r2SCAN+rVV10 predicts that a free-standing ZrO₂ slab (parent phase: polar orthorhombic Pca21, orientation: (110), cation layers: 8) (polar axis ∥ c, surface O-to-F exchange (2 F per O) at a coverage of 2 exchanged O per 37 Å² on each face) (remark: not checked against measurements) has a polar displacement in the middle of the film as a fraction of the bulk value, along the bulk displacement direction of 86 %, a magnitude of the lateral cation–anion polar displacement at the film's mid-thickness of 0.247 Å and a magnitude of the out-of-plane cation–anion polar displacement at the film center of 0.000 Å.
r2SCAN+rVV10 gives a free-standing Hf₀.₅Zr₀.₅O₂ slab (parent phase: polar orthorhombic Pca21, orientation: (101), cation layers: 8) (polar axis c, Hf and Zr in alternate planes, at -3% biaxial strain, with 1 × (OH⁻ added on the positive face and H⁺ added on the negative face) per 35 Å² cell) (remark: not checked against measurements) a polar displacement in the middle of the film as a fraction of the bulk value, along the bulk displacement direction of 110 %, a magnitude of the lateral cation–anion polar displacement at the film's mid-thickness of 0.241 Å and an out-of-plane cation displacement relative to the anions at the slab centre (towards the positive face) of 0.243 Å.